Q: What does vdW-DF2 give for TiPtZn in Cmcm, no. 63?
A: The volume is 16.7 Å³/atom.

Task: estimate the r2SCAN+D3(BJ)-ATM result for Th2NAsO in P3m1, no. 156 ((0001) plane strained biaxially by +1.5%, remaining dimensions unchanged) (remark: without LO-TO splitting).
Answer: highest zone-center phonon 489 cm-1

Task: estimate the EAM (force field) result for Pt3Au2 in P-3m1, no. 164 (remark: without LO-TO splitting).
Answer: highest zone-center phonon 152 cm-1

Task: estimate the MACE-MPA-0 (machine-learned potential) result for Ca2CuZn3 in R-3m, no. 166.
Answer: lowest optical phonon at the zone centre (negative if imaginary) 76.34 cm⁻¹